First-principles data

crystal & space group & system & functional & remark & result & experiment \\
\hline
CrSn₃ & No. 139 & - & PET-OMat-S (machine-learned potential) & - & volume 24.5 Å³ per atom & - \\
hcp Fe & - & ↑↑↓ & r2SCAN meta-GGA & - & density of states within about 0.4 eV of the Fermi level 0.966 states/eV per atom; spin polarisation near the Fermi level -20.50 %; largest spin moment on one atom 2.820 μB & Fe (γ, Fm-3m): ordered moment = 0.7 μB (for Fe, neutron diffraction) \\
Gd₃In₅O₁₂ & No. 230 & - & r2SCAN meta-GGA & - & volume 14.0 Å³ per atom & - \\
Ba2Mg4PbSn3 & P-4m2 & - & r2SCAN meta-GGA & - & density of states within about 0.2 eV of the Fermi level 0.185 states/eV per atom & - \\
Cs2HfO3 & Cmce & - & r2SCAN meta-GGA & - & energy relative to the P21/c structure -23.82 meV/atom & - \\
CdNa₂Se₄Si & No. 121 & - & PBE0 & - & volume 28.1 Å³ per atom & - \\
Br₆CaIn & No. 225 & - & DFT (PBEsol) & without LO-TO splitting & highest zone-center phonon frequency 189 cm⁻¹ & - \\
Ir₄ReRu & No. 10 & - & PBEsol+DMFT & - & theoretical band gap 0.00 eV & - \\
Ru₄V₅W & No. 123 & - & r2SCAN+rVV10 & - & density of states within about 0.2 eV of the Fermi level 1.146 states/eV per atom & - \\
Y3AgO & P4/mbm & on the lattice of Y3CuO & DFT (PBEsol) & - & density of states within about 0.2 eV of the Fermi level 0.708 states/eV per atom & - \\
ordered TiSi₀.₅Ge₀.₅ & No. 12 & biaxial ε_∥ = +0.5%, (100) plane & WC & - & density of states within about 0.2 eV of the Fermi level 0.566 states/eV per atom & - \\
ordered Sr₀.₈Ba₀.₂S & No. 139 & - & PET-OMat-S (machine-learned potential) & - & elastic constant C44 23.84 GPa; Poisson's ratio (Hill average) 0.232; longitudinal speed of sound in a polycrystal 4.814 km/s; transverse speed of sound in a polycrystal 2.844 km/s; elastic Debye temperature 304.8 K & - \\
Co5Al3 & Cmmm & - & DFT (PBEsol) & - & density of states within about 0.2 eV of the Fermi level 1.067 states/eV per atom; spin polarisation near the Fermi level -43.27 %; largest spin moment on one atom 1.568 μB; magnetocrystalline anisotropy (positive for an easy axis) 0.026 meV/atom; magnetocrystalline anisotropy per volume (positive for an easy axis) 0.375 MJ/m³; orbital moment of the most magnetic element 0.039 μB & - \\
Fe₆GePt & No. 123 & - & DFT (PBEsol) & - & density of states within about 0.2 eV of the Fermi level 0.824 states/eV per atom; spin polarisation near the Fermi level -8.24 %; largest spin moment on one atom 2.279 μB & - \\
Cl₆In₂NaY & No. 146 & - & PET-OMat-S (machine-learned potential) & - & lowest optical phonon at the zone centre (negative if imaginary) 32.70 cm⁻¹ & - \\
C₆CrNb₂Ta₃ & No. 156 & - & PET-OMat-S (machine-learned potential) & - & bulk modulus 274 GPa & - \\